Computed values

## Si: silicon with 3 Si added, in charge state +2, structure dcb061
PBEsol results
ΔE vs. initial structure: 1.97 eV

## HfO2: monoclinic HfO2 with 1 Ag, 1 C, 1 O and 1 H added, in charge state +2, structure 80fbe0
PBEsol results
ΔE vs. initial structure: -0.01 eV